Computed values

* cubic cobalt disilicide (CoSi2) in Fm-3m, niobium displaced off-center from the cobalt lattice site: r²SCAN (remark: not checked against measurements) formation energy relative to that of Nb's most stable site (extreme Co-rich limit, where a native defect costs no energy) 1.81 eV, formation energy relative to that of Nb's most stable site (extreme Si-rich limit, where a native defect costs no energy) 0.87 eV, formation energy relative to that of Nb's most stable site (chemical potentials midway between their two extremes) 1.34 eV